{"compound": "HfV3P2", "space_group": "No. 107", "method": "MS-B86bl", "atomic volume [Å^3/atom]": 14}
{"compound": "Ga6P2As3Sb", "space_group": "No. 115", "system": "biaxially strained by +1% in the (001) plane", "method": "HSE06 hybrid DFT", "computed band gap Eg [eV]": 1.2}